First-principles data

LDA run on cobalt nickel silicide CoNi2Si6 (space group #164) (remark: doubtful: it includes the strain energy of another functional's geometry) finished: formation enthalpy = -0.44 eV atom⁻¹